{"compound": "GaGd", "space_group": "Cmcm", "system": "+0.5% biaxial strain in the (001) plane", "method": "PET-OMat-S (machine-learned potential)", "strain energy Es [meV/atom]": 0.371, "mean in-plane stress (negative in compression) [GPa]": 0.484}
{"compound": "Ag3Cu3Sn2", "space_group": "Pm", "system": "+1.5% biaxial strain in the (001) plane, other dimensions held", "method": "PET-OMAD-S (machine-learned potential)", "strain energy Es [meV/atom]": 4.734, "mean in-plane stress (negative in compression) [GPa]": 3.031}
{"compound": "AlGaInN₃", "space_group": "Cm", "system": "-1.2% uniaxial strain along [100]", "method": "PET-MAD-S 1.6 (machine-learned potential)", "strain energy Es [meV/atom]": 1.472, "stress along the uniaxial loading direction (positive for tension) [GPa]": -3.145}
{"compound": "cuprite Cu₂O", "system": "+1.5% uniaxial strain along [111]", "method": "PBE+U", "strain energy Es [meV/atom]": 0.105, "stress along the uniaxial loading direction (positive for tension) [GPa]": 0.144}
{"compound": "Cs6OCl4", "space_group": "R-3c", "system": "+2% biaxial strain in the (0001) plane", "method": "DFT (PBE)", "strain energy Es [meV/atom]": 1.921, "mean in-plane stress (negative in compression) [GPa]": 0.373}
{"compound": "MnFePdNi5", "space_group": "P4/mmm", "system": "-0.75% biaxial strain in the (001) plane", "method": "PET-OMat-S (machine-learned potential)", "strain energy Es [meV/atom]": 0.822, "mean in-plane stress (negative in compression) [GPa]": -1.506}
{"compound": "ordered W₀.₅Mo₀.₅Ru₃", "space_group": "P6̄m2", "system": "+2% biaxial strain in the (0001) plane", "method": "PET-OMat-S (machine-learned potential)", "strain energy Es [meV/atom]": 17.75, "mean in-plane stress (negative in compression) [GPa]": 9.206}
{"compound": "Al₂GaP₃", "space_group": "Cc", "system": "+2.4% biaxial strain in the (010) plane", "method": "PET-MAD-S 1.6+D3(BJ) (machine-learned potential)", "strain energy Es [meV/atom]": 12.64, "mean in-plane stress (negative in compression) [GPa]": 4.032}
{"compound": "ordered NbAs₀.₅P₀.₅", "space_group": "Pc", "system": "-1% uniaxial strain along [100]", "method": "DFT (r2SCAN)", "strain energy Es [meV/atom]": 1.978, "stress along the uniaxial loading direction (positive for tension) [GPa]": -3.675}
{"compound": "WMo", "space_group": "Cmmm", "system": "+1% uniaxial strain along [001]", "method": "EAM (force field)", "strain energy Es [meV/atom]": 1.791, "stress along the uniaxial loading direction (positive for tension) [GPa]": 3.628}
{"compound": "HfO₃Sr", "space_group": "P4/mbm", "system": "-3% biaxial strain in the (110) plane", "method": "DFT (PBE)", "strain energy Es [meV/atom]": 31.18, "mean in-plane stress (negative in compression) [GPa]": -12.66}
{"compound": "In₂SSe₂", "space_group": "P3̄m1", "system": "-1% biaxial strain in the (0001) plane", "method": "PET-OMat-S+D3(BJ) (machine-learned potential)", "strain energy Es [meV/atom]": 1.772, "mean in-plane stress (negative in compression) [GPa]": -1.201}
{"compound": "BLuRu", "space_group": "P6̄2m", "system": "+2% biaxial strain in the (0001) plane", "method": "PET-OMAD-S (machine-learned potential)", "strain energy Es [meV/atom]": 8.938, "mean in-plane stress (negative in compression) [GPa]": 5.381}
{"compound": "O₄TiV", "space_group": "P2₁/c", "system": "-1% biaxial strain in the (001) plane", "method": "PET-OMat-S (machine-learned potential)", "strain energy Es [meV/atom]": 2.500, "mean in-plane stress (negative in compression) [GPa]": -3.785}
{"compound": "Al₂As₃Ga", "space_group": "P3m1", "system": "+1% biaxial strain in the (11-20) plane", "method": "DFT (r2SCAN)", "strain energy Es [meV/atom]": 2.256, "mean in-plane stress (negative in compression) [GPa]": 1.598}
{"compound": "ordered TiTa₀.₅Nb₀.₅Al₆", "space_group": "Pmmm", "system": "-2% uniaxial strain along [100]", "method": "SevenNet-l3i5 (machine-learned potential)", "strain energy Es [meV/atom]": 0.828, "stress along the uniaxial loading direction (positive for tension) [GPa]": -0.805}
{"compound": "Mo₂Ni₂W", "space_group": "C2/m", "system": "+2% uniaxial strain along [100]", "method": "PET-OMat-S (machine-learned potential)", "strain energy Es [meV/atom]": 4.665, "stress along the uniaxial loading direction (positive for tension) [GPa]": 5.216}
{"compound": "Ge₃Si₈Sn", "space_group": "P3m1", "system": "+2.4% biaxial strain in the (0001) plane, other dimensions held", "method": "MACE-MPA-0 (machine-learned potential)", "strain energy Es [meV/atom]": 13.73, "mean in-plane stress (negative in compression) [GPa]": 3.898}
{"compound": "Pb3Se2Te", "space_group": "P-3m1", "system": "+1.5% biaxial strain in the (0001) plane", "method": "DFT (PBEsol)", "strain energy Es [meV/atom]": 2.782, "mean in-plane stress (negative in compression) [GPa]": 1.004}
{"compound": "CrO₃", "space_group": "Ama2", "system": "-0.75% uniaxial strain along [001]", "method": "DFT (LDA)", "strain energy Es [meV/atom]": 0.061, "stress along the uniaxial loading direction (positive for tension) [GPa]": -0.125}
{"compound": "ordered In₀.₅Ga₀.₅P₀.₅As₀.₅", "space_group": "Pm", "system": "-1.2% biaxial strain in the (100) plane", "method": "DFT (PBEsol)", "strain energy Es [meV/atom]": 2.403, "mean in-plane stress (negative in compression) [GPa]": -1.249}
{"compound": "ordered Mg₀.₅Zn₀.₅O", "space_group": "P3m1", "system": "-1.5% uniaxial strain along [0001]", "method": "rigid-ion Morse (force field)", "strain energy Es [meV/atom]": 0.531, "stress along the uniaxial loading direction (positive for tension) [GPa]": -0.888}
{"compound": "Ge3Si11", "space_group": "Imm2", "system": "-1.5% uniaxial strain along [100]", "method": "Tersoff (force field)", "strain energy Es [meV/atom]": 2.048, "stress along the uniaxial loading direction (positive for tension) [GPa]": -2.107}
{"compound": "ordered HgS₀.₅Se₀.₅", "space_group": "P4̄m2", "system": "+1% biaxial strain in the (001) plane, other dimensions held", "method": "revPBE", "remark": "doubtful: it includes the strain energy of another functional's geometry", "strain energy Es [meV/atom]": -2.557}
{"compound": "CoCu", "space_group": "P6̄m2", "system": "-0.8% uniaxial strain along [11-20]", "method": "PET-OMat-S (machine-learned potential)", "strain energy Es [meV/atom]": 0.504, "stress along the uniaxial loading direction (positive for tension) [GPa]": -1.750}
{"compound": "ordered W₀.₅Mo₀.₅S₀.₇₅Se₁.₂₅", "space_group": "P3m1", "system": "+1.5% biaxial strain in the (0001) plane, other dimensions held", "method": "PET-OMat-S+D3(BJ) (machine-learned potential)", "strain energy Es [meV/atom]": 6.429, "mean in-plane stress (negative in compression) [GPa]": 3.522}
{"compound": "CoGe₃Hf₃Pd₂", "space_group": "Amm2", "system": "+0.75% shear strain between [010] and [100]", "method": "PET-OMat-S (machine-learned potential)", "strain energy Es [meV/atom]": 0.247, "τ [GPa]": 0.634}
{"compound": "cubic BaTiO3", "space_group": "Pm-3m", "system": "+0.8% biaxial strain in the (001) plane", "method": "DFT (r2SCAN)", "strain energy Es [meV/atom]": 1.718, "mean in-plane stress (negative in compression) [GPa]": 2.661}
{"compound": "SnO", "space_group": "Pmn21", "system": "+0.5% biaxial strain in the (010) plane", "method": "PBE+D3(BJ)+SOC", "remark": "doubtful: it relaxed to a cell whose proportions differ from the given one's by over 8%", "strain energy Es [meV/atom]": 0.222, "mean in-plane stress (negative in compression) [GPa]": 0.339}
{"compound": "ordered W₀.₇₅Mo₀.₂₅S₂", "space_group": "P6̄m2", "system": "-3% biaxial strain in the (0001) plane", "method": "DFT (LDA)", "strain energy Es [meV/atom]": 32.44, "mean in-plane stress (negative in compression) [GPa]": -10.83}
{"compound": "MoS₃Se₃W₂", "space_group": "Cm", "system": "-0.75% biaxial strain in the (001) plane", "method": "GFN1-xTB (tight binding)", "strain energy Es [meV/atom]": 1.290, "mean in-plane stress (negative in compression) [GPa]": -1.548}
{"compound": "ordered Sn₀.₃₇₅Si₀.₆₂₅", "space_group": "Cmm2", "system": "+2% uniaxial strain along [100], other dimensions held", "method": "DFT (LDA)", "strain energy Es [meV/atom]": 3.808, "stress along the uniaxial loading direction (positive for tension) [GPa]": 2.526}